{"compound": "cubic cuprous nitride", "system": "vanadium at the Cu position, 1 in 24", "method": "HSE06", "remark": "doubtful: it includes the strain energy of another functional's geometry", "substitution energy [eV]": -0.21}
{"compound": "Pb₂STe", "space_group": "P1", "system": "Se at the S position (SeS) (site 2 of 3), 1 in 6", "method": "r2SCAN", "substitution energy [eV]": -0.07}
{"compound": "C₂N₃V₂W₃", "space_group": "P3m1", "system": "Sb at the W position (Sb_W) (site 3 of 3), 1 in 12", "method": "HSE06", "substitution energy [eV]": 6.37}
{"compound": "Ba₂MgSr", "space_group": "P4/mmm", "system": "Ca at the Mg position (CaMg), 1 in 8", "method": "r2SCAN", "substitution energy [eV]": 0.32}
{"compound": "Ta2Nb2Ru", "space_group": "I4/mmm", "system": "Hf substituting for Ta, 1 in 10", "method": "OFR2", "remark": "doubtful: it includes the strain energy of another functional's geometry", "substitution energy [eV]": -0.24}
{"compound": "PbB₄O₇ (lead tetraborate)", "space_group": "Pmn2₁", "system": "In at the Pb position (InPb), 1 in 4", "method": "PBEsol", "substitution energy [eV]": 1.33}
{"compound": "layered hexagonal MgMoN₂", "system": "Lu at the Mg position (LuMg), 1 in 8", "method": "r2SCAN+D3(BJ)", "substitution energy [eV]": 0.31}
{"compound": "AsCuGa₂Se₂", "space_group": "I-4m2", "system": "Ge at the As position (GeAs), 1 in 9", "method": "PBEsol", "substitution energy [eV]": 0.78}
{"compound": "Co₂Si₂Zr", "space_group": "I4/mmm", "system": "Ga at the Co position (GaCo), 1 in 10", "method": "HSE06", "substitution energy [eV]": 1.62}
{"compound": "Al₃Ca₃Sn₂Zn", "space_group": "P31m", "system": "In at the Sn position (InSn), 1 in 12", "method": "r2SCAN", "substitution energy [eV]": 0.43}
{"compound": "La5Ru3Ga2", "space_group": "I213", "system": "Zn substituting for Ga, 1 in 8", "method": "r2SCAN+D3(BJ)-ATM", "substitution energy [eV]": 0.63}
{"compound": "Sc4As3Se", "space_group": "Pm-3m", "system": "P substituting for Se, 1 in 4", "method": "PBEsol", "substitution energy [eV]": 0.35}
{"compound": "MgS₂Zn", "space_group": "Pna2₁", "system": "I at the S position (IS) (site 2 of 2), 1 in 16", "method": "HSE06", "remark": "doubtful: it includes the strain energy of another functional's geometry", "substitution energy [eV]": 3.24}
{"compound": "CaK₂O₄Sn", "space_group": "P2/m", "system": "S at the O position (SO) (next to 1 Ca and 2 Sn), 1 in 16", "method": "r2SCAN+D3(BJ)", "substitution energy [eV]": 2.47}
{"compound": "Ti2Zn5Sn", "space_group": "Pbam", "system": "Mo substituting for Ti, 1 in 8", "method": "N12", "remark": "doubtful: it includes the strain energy of another functional's geometry", "substitution energy [eV]": 0.87}
{"compound": "GeHgSe", "space_group": "P3m1", "system": "Cd at the Hg position (CdHg), 1 in 9", "method": "optB88-vdW", "remark": "doubtful: it includes the strain energy of another functional's geometry", "substitution energy [eV]": 0.18}
{"compound": "Pt8Ga", "space_group": "I4/mmm", "system": "Ir substituting for Pt (next to 2 Ga and 10 Pt), 1 in 24", "method": "r2SCAN", "remark": "doubtful", "substitution energy [eV]": 0.49}
{"compound": "AuCu₆Sn₅", "space_group": "Pm", "system": "In at the Sn position (InSn) (site 4 of 5), 1 in 10", "method": "r2SCAN", "substitution energy [eV]": -0.03}
{"compound": "Ba2LaRuO6", "space_group": "R-3", "system": "C substituting for O, 1 in 18", "method": "HSE06", "remark": "not the ground state", "substitution energy [eV]": 5.92}
{"compound": "Mg₂SiO₄ (magnesium orthosilicate)", "space_group": "Cmc2₁", "system": "Ge at the Mg position (GeMg) (6-fold site), 1 in 20", "method": "PET-OMAD-S (machine-learned potential)", "substitution energy [eV]": 5.02}
{"compound": "AuCuSn₂", "space_group": "P3m1", "system": "As at the Sn position (AsSn) (site 4 of 8), 1 in 24", "method": "HSE06", "remark": "doubtful: it includes the strain energy of another functional's geometry", "substitution energy [eV]": 0.56}
{"compound": "AgAl₂Co", "space_group": "I-4m2", "system": "Ni at the Co position (NiCo), 1 in 9", "method": "PET-OMat-S (machine-learned potential)", "substitution energy [eV]": -0.36}
{"compound": "AlBaPdSr", "space_group": "R3m", "system": "In at the Al position (InAl), 1 in 7", "method": "HSE06", "substitution energy [eV]": -0.18}
{"compound": "Ag₂SiSnTe₄", "space_group": "Fmm2", "system": "Au at the Sn position (AuSn), 1 in 4", "method": "r2SCAN", "remark": "doubtful", "substitution energy [eV]": 0.39}
{"compound": "fluorite-type Al2Pt", "system": "bismuth-on-aluminum substitution, 1 in 16", "method": "vdW-DF-C09", "remark": "doubtful: it includes the strain energy of another functional's geometry", "substitution energy [eV]": 1.91}
{"compound": "Cd₄Mg₃Se₂Te₅", "space_group": "P1", "system": "Hg at the Cd position (HgCd) (site 1 of 4), 1 in 8", "method": "rSCAN", "remark": "doubtful: it includes the strain energy of another functional's geometry", "substitution energy [eV]": 0.75}
{"compound": "Ga₆Rh₄Y", "space_group": "P-6m2", "system": "Pt at the Rh position (PtRh) (9-fold site), 1 in 12", "method": "PET-OMat-S (machine-learned potential)", "substitution energy [eV]": -0.33}
{"compound": "wurtzite gallium(III) arsenide", "system": "Sb at the As position (SbAs), 1 in 24", "method": "PET-OMat-S (machine-learned potential)", "substitution energy [eV]": 0.56}
{"compound": "SbScSr", "space_group": "P4/nmm", "system": "Ti at the Sc position (TiSc), 1 in 8", "method": "PBEsol", "substitution energy [eV]": 0.47}
{"compound": "CaFH₂Rb", "space_group": "P4/mmm", "system": "Ba at the Rb position (BaRb), 1 in 6", "method": "HSE06", "remark": "doubtful: it includes the strain energy of another functional's geometry", "substitution energy [eV]": 0.31}
{"compound": "Rb₂HfF₆ (rubidium hexafluorohafnate)", "space_group": "P-3m1", "system": "Cs at the Rb position (CsRb), 1 in 6", "method": "MACE-MPA-0 (machine-learned potential)", "substitution energy [eV]": -0.03}
{"compound": "O₆PtSr₂Ti", "space_group": "I4/m", "system": "Bi at the Pt position (BiPt), 1 in 4", "method": "MACE-MPA-0 (machine-learned potential)", "substitution energy [eV]": -0.43}